Simulation summary

We ran r²SCAN+rVV10 on a short-circuited Mo(110)/wurtzite Al$_{0.67}$Sc$_{0.33}$N(0001)/Mo(110) capacitor (8 cation planes thick, ordered alloy with zigzag chains of the rarer cation, bcc Mo strained to fit the film, abrupt single-domain model, with Ta in place of the metal of the electrode's first plane at its top interface, polarized toward the top interface, at the interface that the polarization points toward) (remark: not checked against measurements) and found that its distance from the film's outermost cations to the electrode's first plane is 2.74 Å, its buckling of the electrode's first plane is 0.43 Å, its Bader charge of the nearer half of the electrode is -2.35 e/nm², its mean Bader charge of the film's outermost N is -2.23 e and its greatest height of the film's N beyond its outermost cations is -0.37 Å.
When a ferroelectric Pca2_1 Hf$_{0.5}$Zr$_{0.5}$O$_2$(001) film sandwiched between W(110) electrodes under short-circuit conditions (8 cation planes thick, ordered alloy, bcc W strained to fit the film, abrupt single-domain model, polarization counted from cubic fluorite, with Pt in place of the metal of the electrode's first plane at its top interface, polarized toward the top interface, at the interface that the polarization points away from) is calculated with r²SCAN+rVV10 (remark: not checked against measurements; an electrode reconstructed), the distance from the film's outermost cations to the electrode's first plane is 2.83 Å, the buckling of the electrode's first plane is 0.23 Å, the Bader charge of the nearer half of the electrode is 3.67 e/nm², the mean Bader charge of the film's outermost O is -1.25 e and the greatest height of the film's O beyond its outermost cations is 1.51 Å.